DFT results

With rev-vdW-DF2, we obtain for chd adsorbed on Ru(0001) precovered with 11.8 F per nm² (1.02 nm² cell, chd: 1,3-cyclohexadiene) (remark: this method missed its lab check on clean surfaces; includes a transfer of charge that depends on the cell, and is probably overstated) an adsorption energy (negative if bound) of -1.14 eV.